First-principles data

Task: estimate the rev-vdW-DF2 result for Al(CH3CH(CH2)CH3)2 adsorbed on Al/Cu-terminated θ-CuAl2(101).
Answer: closest Al(ads)–Cu(surf) contact 2.43 Å, d_min(Al_ads-Al_surf) 2.96 Å, d(Al–C) in the adsorbate 1.99 Å and d_max(C-C) within the adsorbate 1.54 Å